Calculated properties

formation of Nb(N(CH3)2)(CH3O)4 and SiH3OCH3 from Nb(CH3O)5 and SiH3N(CH3)2 by gas-phase ligand exchange by PW6B95-D3(BJ)//ωB97X-D3(BJ) (remark: not checked against measurements) => transition-state enthalpy at 298 K (relative to the separated reactants, singlet path, step 2 of 2) -16.1 kJ/mol
gas-phase reaction CoCp(CO)2 + SiF(OSiH3)3 → CoF(CO)2 + Si(OSiH3)3(cyclo[CHCHCHCHCH]), second reactant: a molecular model of a fluoride; surface modeled: silica by PBE0-D3(BJ)//ωB97X-D3(BJ) (remark: not checked against measurements; another of the model's groups binds in the highest saddle, which may lie too low) => transition-state enthalpy at 298 K (relative to the separated reactants, singlet path, step 1 of 2) 201.7 kJ/mol
metathesis reaction BBr3 + BCl3 → BBr2Cl + BBrCl2 in the gas phase by ωB97M-V//ωB97X-D3(BJ) (remark: not checked against measurements) => transition-state enthalpy at 298 K (relative to the separated reactants, singlet path, step 2 of 2) 58.4 kJ/mol
the gas-phase ligand exchange Ir(Me-amd)(CO)2 + AlH3 → IrH(CO)2 + AlH2(Me-amd), Me-amd: N,N'-dimethylacetamidinate by PW6B95-D3(BJ)//ωB97X-D3(BJ) (remark: not checked against measurements; one step's saddle wasn't found in DFT; part of the path wasn't followed, so the barrier may be higher) => transition-state enthalpy at 298 K (relative to the separated reactants, singlet path, step 1 of 2) -101.5 kJ/mol
gas-phase reaction of (acac)Rh(cod) with SiHCl3 to form Rh(SiCl3)(cod) and enolic acetylacetone, Hacac: acetylacetone (enol), acac: acetylacetonate, cod: 1,5-cyclooctadiene by PW6B95-D3(BJ)//ωB97X-D3(BJ) (remark: not checked against measurements) => transition-state enthalpy at 298 K (relative to the separated reactants, singlet path, step 1 of 2) 20.9 kJ/mol
metathesis reaction RuF5 + Al(C2H5)3 → Ru(C2H5)F4 + Al(C2H5)2F in the gas phase by PW6B95-D3(BJ)//ωB97X-D3(BJ) (remark: not checked against measurements; DFT didn't confirm the whole path; spin-contaminated; part of the path wasn't followed, so the barrier may be higher) => transition-state enthalpy at 298 K (relative to the separated reactants, quartet path) -232.5 kJ/mol
gas-phase oxidative addition Ir(EtCp)(CO) + SiH2Cl2 → IrH(SiHCl2)(EtCp)(CO) by r²SCAN-D4//ωB97X-D3(BJ) (remark: the same calculation in ωB97M-V missed its lab check on activation energies; part of the path wasn't followed, so the barrier may be higher; a lower saddle may exist; strong spin-orbit coupling is left out) => transition-state enthalpy at 298 K (relative to the separated reactants, triplet path) -29.2 kJ/mol
metathesis reaction HfF4 + BBr3 → HfBrF3 + BBr2F in the gas phase by CCSD(T)//ωB97X-D3(BJ) (remark: not checked against measurements; part of the path wasn't followed, so the barrier may be higher; its basis overbinds saddles with such heavy atoms, so the barrier is probably too low) => transition-state enthalpy at 298 K (relative to the separated reactants, singlet path) -12.0 kJ/mol
addition OsO4(g) + BCl3(g) → OsO3(BCl2O)Cl(g) by PW6B95-D3(BJ)//ωB97X-D3(BJ) (remark: not checked against measurements; DFT didn't confirm the whole path) => transition-state enthalpy at 298 K (relative to the separated reactants, singlet path, step 1 of 2) 27.0 kJ/mol
metathesis reaction MoI4 + BCl3 → MoClI3 + BCl2I in the gas phase by ωB97M-V//ωB97X-D3(BJ) (remark: not checked against measurements) => transition-state enthalpy at 298 K (relative to the separated reactants, triplet path, step 2 of 2) 34.1 kJ/mol
the gas-phase ligand exchange Pt(CH2CHCH2)2 + SiCl(CH3)3 → Pt(CH2CHCH2)Cl + Si(CH2CHCH2)(CH3)3 by ωB97M-V//ωB97X-D3(BJ) (remark: not checked against measurements; part of the path wasn't followed, so the barrier may be higher) => transition-state enthalpy at 298 K (relative to the separated reactants, singlet path, step 2 of 2) 114.0 kJ/mol
the gas-phase ligand exchange TaH2Br3 + AlH3 → TaH3Br2 + AlH2Br by r²SCAN-D4//ωB97X-D3(BJ) (remark: not checked against measurements) => transition-state enthalpy at 298 K (relative to the separated reactants, singlet path, step 1 of 2) -114.8 kJ/mol
metathesis reaction Ti(CH3)Cl3 + Al(C2H5)3 → Ti(C2H5)Cl3 + Al(C2H5)2(CH3) in the gas phase by ωB97M-V//ωB97X-D3(BJ) (remark: not checked against measurements) => transition-state enthalpy at 298 K (relative to the separated reactants, singlet path, step 2 of 2) 4.3 kJ/mol
metathesis reaction Ti(CH3)Br3 + Al(CH3)3 → Ti(CH3)2Br2 + Al(CH3)2Br in the gas phase by r²SCAN-D4//ωB97X-D3(BJ) (remark: not checked against measurements; a lower saddle may exist) => transition-state enthalpy at 298 K (relative to the separated reactants, singlet path, step 1 of 2) -11.8 kJ/mol
gas-phase ligand exchange Ni(Me-amd)2 + AlH3 → NiH(Me-amd) + AlH2(Me-amd), Me-amd: N,N'-dimethylacetamidinate by r²SCAN-D4//ωB97X-D3(BJ) (remark: not checked against measurements; spin-contaminated) => transition-state enthalpy at 298 K (relative to the separated reactants, singlet path, step 1 of 2) -140.7 kJ/mol
gas-phase ligand exchange Ta((CH3)3CN)(N(CH3)2)3 + SiH2Cl2 → Ta((CH3)3CN)(N(CH3)2)2Cl + SiH2ClN(CH3)2 by PBE0-D3(BJ)//ωB97X-D3(BJ) (remark: not checked against measurements) => transition-state enthalpy at 298 K (relative to the separated reactants, singlet path, step 1 of 2) -20.1 kJ/mol
the gas-phase ligand exchange RhCl(CO)2 + SiF4 → RhF(CO)2 + SiClF3 by r²SCAN-D4//ωB97X-D3(BJ) (remark: not checked against measurements) => transition-state enthalpy at 298 K (relative to the separated reactants, singlet path, step 1 of 2) -6.9 kJ/mol
metathesis reaction BBr3 + Al(CH3)2Cl → BBr2Cl + Al(CH3)2Br in the gas phase by PW6B95-D3(BJ)//ωB97X-D3(BJ) (remark: not checked against measurements) => transition-state enthalpy at 298 K (relative to the separated reactants, singlet path, step 1 of 2) -22.4 kJ/mol
gas-phase ligand exchange Pt(CH3)3Cp + AlCl3 → Pt(CH3)3Cl + AlCpCl2 by ωB97M-V//ωB97X-D3(BJ) (remark: not checked against measurements) => transition-state enthalpy at 298 K (relative to the separated reactants, singlet path, step 1 of 2) -14.4 kJ/mol
gas-phase protolysis Pt(CH3)2CpI + HI → Pt(CH3)CpI2 + CH4 by r²SCAN-D4//ωB97X-D3(BJ) (remark: the same calculation in ωB97M-V missed its lab check on activation energies) => transition-state enthalpy at 298 K (relative to the separated reactants, singlet path, step 2 of 2) 82.0 kJ/mol
gas-phase oxidative addition Ru(Me-amd)2(CO) + HI → RuH(Me-amd)2I(CO), Me-amd: N,N'-dimethylacetamidinate by ωB97M-V//ωB97X-D3(BJ) (remark: this method missed its lab check on activation energies) => transition-state enthalpy at 298 K (relative to the separated reactants, singlet path, step 2 of 2) -59.0 kJ/mol
the gas-phase protolysis Ti(CH3)2Cp2 + HI → Ti(CH3)Cp2I + CH4 by PW6B95-D3(BJ)//ωB97X-D3(BJ) (remark: the same calculation in ωB97M-V missed its lab check on activation energies) => transition-state enthalpy at 298 K (relative to the separated reactants, singlet path, step 1 of 2) -3.6 kJ/mol
the gas-phase ligand exchange Ir(acac)(cod) + BCl3 → Ir(cod)Cl + BCl2OC(CH3)(CHC(CH3)(O)), acac: acetylacetonate, cod: 1,5-cyclooctadiene by PBE0-D3(BJ)//ωB97X-D3(BJ) (remark: not checked against measurements) => transition-state enthalpy at 298 K (relative to the separated reactants, singlet path, step 2 of 2) -31.5 kJ/mol